Formula & Symmetry & System & Theory & Remark & Result \\
\hline
Mo3 S6 Se2 Ti1 & - & 2D slab, under an in-plane biaxial strain of +2% & PET-OMat-S (machine-learned potential) & - & E(ε) − E(0) 9.107 meV/atom; mean in-plane stress (σ$_{xx}$ + σ$_{yy}$)/2 (negative in compression) 2.342 N/m \\
orthorhombic C3 Ge2 Si3 & Cmm2 & ε$_{biax}$ = -1.5% in the (001) plane & GFN1-xTB (tight binding) & - & E(ε) − E(0) 4.518 meV/atom; direction-averaged in-plane stress σ$_{ip}$ (positive for tension) -3.403 GPa \\
rhombohedral Al3 O6 V1 & R3 & ε$_{biax}$ = -3% in the (0001) plane & PBE & doubtful & E(ε) − E(0) 26.25 meV/atom \\
cubic O3 W1 & Pm$\bar{3}$m & ε$_{biax}$ = -0.5% in the (001) plane & PBE & - & E(ε) − E(0) 1.441 meV/atom; direction-averaged in-plane stress σ$_{ip}$ (positive for tension) -3.390 GPa \\
rhombohedral Bi1 Sb1 Se2 Te1 & R3m & +1.5% (0001) biaxial strain, out-of-plane dimension fixed & r2SCAN+D3(BJ) & - & E(ε) − E(0) 4.124 meV/atom; direction-averaged in-plane stress σ$_{ip}$ (positive for tension) 1.493 GPa \\
rhombohedral B2 In1 P3 & R3 & ε$_{biax}$ = +2% in the (11$\bar{2}$0) plane & MACE-MPA-0+D3(BJ) (machine-learned potential) & - & E(ε) − E(0) 6.228 meV/atom; direction-averaged in-plane stress σ$_{ip}$ (positive for tension) 3.029 GPa \\
InAlO3 & R3m & -2.25% biaxial strain in the (10-10) plane, other dimensions held & PBE & - & E(ε) − E(0) 16.31 meV/atom; direction-averaged in-plane stress σ$_{ip}$ (positive for tension) -10.39 GPa \\
La2TiO5 & Pnma & +0.8% uniaxial strain along [100] & PET-OMat-S+D3(BJ) (machine-learned potential) & - & E(ε) − E(0) 0.345 meV/atom; longitudinal stress in uniaxial tension (+) or compression (−) 0.893 GPa \\
PdAuSn8 & C222 & +2% biaxial strain in the (001) plane & PET-OMAD-S (machine-learned potential) & - & E(ε) − E(0) 5.268 meV/atom; direction-averaged in-plane stress σ$_{ip}$ (positive for tension) 1.691 GPa \\
tetragonal ordered Ge$_{0.5}$Si$_{2.5}$N$_{4}$ & I$\bar{4}$ & ε$_{biax}$ = +0.8% in the (001) plane & SevenNet-l3i5 (machine-learned potential) & - & E(ε) − E(0) 1.420 meV/atom; direction-averaged in-plane stress σ$_{ip}$ (positive for tension) 2.792 GPa \\
TiO$_{2}$(B) & - & +2% strain along [010], no Poisson relaxation & PET-OMAD-S (machine-learned potential) & - & E(ε) − E(0) 4.351 meV/atom; longitudinal stress in uniaxial tension (+) or compression (−) 5.775 GPa \\
CdHgZnS3 & P3m1 & +2% biaxial strain in the (0001) plane & PET-MAD-S 1.6 (machine-learned potential) & - & E(ε) − E(0) 5.633 meV/atom; direction-averaged in-plane stress σ$_{ip}$ (positive for tension) 1.884 GPa \\